{"compound": "Ni7PdAl4", "space_group": "Pm", "method": "r2SCAN+rVV10", "formation energy per atom [eV per atom]": -0.51}
{"compound": "TaPb2", "space_group": "Fddd", "method": "DFT (r2SCAN)", "lattice parameter a [Å]": 5.861, "b-axis length [Å]": 9.989, "c [Å]": 19.87, "mass density [g/cm^3]": 13.60, "average distance from each atom to its closest neighbor [Å]": 2.949, "shortest Pb nearest-neighbour distance [Å]": 2.948}
{"compound": "Pb4GaVO8", "space_group": "Cmmm", "system": "external pressure of 2 GPa", "method": "DFT (PBEsol)", "remark": "doubtful", "CBM effective mass [m₀]": 1.32}
{"compound": "tungsten mononitride", "space_group": "P63mc", "system": "initially wurtzite", "method": "LAK", "density of states N(E) averaged over approximately EF ± 0.2 eV [states/eV per atom]": 0.653, "mean magnitude of the group velocity on the Fermi surface [10⁵ m/s]": 4.113}
{"compound": "YInAl2N4", "space_group": "C2/m", "method": "PET-OMat-S (machine-learned potential)", "average volume per atom [A^3/atom]": 11.1}
{"compound": "Zr3Ir2PdGaAl2", "space_group": "Amm2", "system": "in the Ti3Ir2PdGaAl2 lattice", "method": "DFT (PBEsol)", "R(589 nm) [%]": 53.87, "real refractive index (589 nm)": 3.851, "imaginary refractive index (589 nm)": 3.140, "real refractive index (193 nm)": 1.831, "imaginary refractive index (193 nm)": 2.735}
{"compound": "Mg2Y2Rh4SnSi3", "space_group": "C2/m", "system": "P-1 configuration, 46% heteroatomic pairs", "method": "HISS", "calculated bandgap [eV]": 0.00}
{"compound": "Y4NO3", "space_group": "Pm-3m", "method": "GAM", "νH": 0.238, "longitudinal wave speed cL in a polycrystal [km/s]": 6.461, "polycrystalline shear wave velocity [km/s]": 3.788, "Debye temperature ΘD from the average sound velocity [K]": 512.6}